DFT results

[PBE+D3(BJ)] WSTe (space group P3m1, #156), neutral missing W atom (site 1 of 4), 36-atom cell: average outward movement of the atoms coordinating the defect site = -0.089 Å, greatest distance moved by any host atom = 0.111 Å
[PBE] Al3As2Sb (space group P3m1, #156), neutral missing Al atom (site 3 of 6), 36-atom cell: average outward movement of the atoms coordinating the defect site = -0.229 Å, greatest distance moved by any host atom = 0.584 Å
[PBE] Ta6InSn (space group Pm-3, #200), neutral missing In atom, 32-atom cell: average outward movement of the atoms coordinating the defect site = -0.112 Å, greatest distance moved by any host atom = 0.128 Å
[PBEsol] MgZnO2 (space group P3m1, #156), neutral missing O atom (next to 3 Mg and 1 Zn), 32-atom cell: average outward movement of the atoms coordinating the defect site = -0.078 Å, greatest distance moved by any host atom = 0.302 Å
[r2SCAN] CsGaS2-mC16, neutral missing Ga atom, 32-atom cell: average outward movement of the atoms coordinating the defect site = -0.079 Å, greatest distance moved by any host atom = 1.042 Å
[PBEsol] nickeline (nickel arsenide) (space group P63/mmc, #194), neutral missing Ni atom, 32-atom cell: average outward movement of the atoms coordinating the defect site = -0.047 Å, greatest distance moved by any host atom = 0.119 Å
[PBEsol] diamond cubic silicon, neutral vacancy, 32-atom cell: average outward movement of the atoms coordinating the defect site = -0.170 Å, greatest distance moved by any host atom = 0.170 Å
[LDA] Ta2NbAl9 (space group C2/m, #12), neutral missing Ta atom, 24-atom cell: average outward movement of the atoms coordinating the defect site = -0.022 Å, greatest distance moved by any host atom = 0.133 Å
[r2SCAN+D3(BJ)] HfZrS3Se (space group P3m1, #156), neutral missing S atom (site 2 of 3), 24-atom cell: average outward movement of the atoms coordinating the defect site = 0.080 Å, greatest distance moved by any host atom = 0.082 Å
[PBE+D3(BJ)] BiSbTe3 (space group R3m), neutral Sb-on-Bi antisite, 35-atom cell: average outward movement of the atoms coordinating the defect site = -0.055 Å, greatest distance moved by any host atom = 0.079 Å
[PBEsol] monoclinic lithium metaborate, neutral missing B atom, 32-atom cell: average outward movement of the atoms coordinating the defect site = -0.257 Å, greatest distance moved by any host atom = 0.926 Å
[PBE] kesterite-type CZTSe, neutral Cu-on-Sn antisite, 32-atom cell: average outward movement of the atoms coordinating the defect site = -0.178 Å, greatest distance moved by any host atom = 0.183 Å